Simulation summary

compound, space group, case, method, result
Ge₂Si, #12, at 8 GPa, GFN1-xTB (tight binding), lowest zone-center optical phonon frequency (negative if imaginary) 53.99 cm-1
potassium metasilicate (K₂SiO₃), #36, -, TPSS, theoretical minimum direct energy gap 4.504 eV
sulvanite-type copper tantalum selenide, -, "+2.4% uniaxial strain along [111], other dimensions held", DFT (PBEsol), hole effective mass (harmonic mean over directions) 0.620 mₑ; strain energy 2.533 meV atom⁻¹; σ_uniaxial (tensile > 0) 1.512 GPa
InGaS₂, #187, -3% uniaxial strain along [0001], PBE+D3(BJ), strain energy 3.201 meV atom⁻¹; σ_uniaxial (tensile > 0) -1.421 GPa